Calculated properties

When Hf substituting for Ti in a sheet of TiS2I2 (1 in 8) is calculated with hybrid DFT (HSE06), the lattice parameter a is 7.180 Å, the lattice constant b is 11.94 Å, the thickness between the outermost atoms is 3.899 Å, the average distance from the dopant site to its 4 nearest neighbors is 2.577 Å and the relative change in area per atom is 0.880 %.
When Mn substituting for Ta (site 3 of 3) in Ta5W4Mo in P4/mmm (1 in 20) is calculated with DFT (r2SCAN), the lattice parameter a is 3.214 Å, the length of lattice vector c is 16.07 Å, the average distance from the dopant site to its 8 nearest neighbors is 2.731 Å and the volume change per atom is -0.975 %.
When Sb(S) (site 7 of 10) in HfZr3NbS10 in P3m1 (1/30 substitution) is calculated with r2SCAN+D3(BJ), the lattice parameter a is 3.612 Å, the length of lattice vector c is 29.16 Å, the average distance from the dopant site to its 3 nearest neighbors is 2.903 Å and the volume change per atom is 0.366 %.
When Sn(P) in CuAl3P2Se2 in P-4m2 (1/8 substitution) is calculated with DFT (r2SCAN), the lattice parameter a is 3.914 Å, the length of lattice vector c is 11.27 Å, the average distance from the dopant site to its 4 nearest neighbors is 2.571 Å and the volume change per atom is 2.457 %.
We ran DFT (r2SCAN) on O(N) (site 1 of 7) in Hf3Ti4N7 in R3m (4.76% O substitution) and found that its lattice parameter a is 3.096 Å, its length of lattice vector c is 52.89 Å, its average distance from the dopant site to its 6 nearest neighbors is 2.294 Å and its volume change per atom is 0.180 %.
When TiNb2Al9 in Fmmm is calculated with DFT (r2SCAN), the lattice parameter a is 5.419 Å, the lattice constant b is 8.582 Å and the length of lattice vector c is 16.24 Å.
When MoCuAl2 in P4/mmm is calculated with DFT (r2SCAN), the lattice parameter a is 3.996 Å and the length of lattice vector c is 3.497 Å.
We ran DFT-PBEsol on Al substituting for B in Eu3B2O6 in R-3c (1 in 8) and found that its lattice parameter a is 8.923 Å, its length of lattice vector c is 12.17 Å, its average distance from the dopant site to its 3 nearest neighbors is 1.809 Å and its volume change per atom is -1.085 %.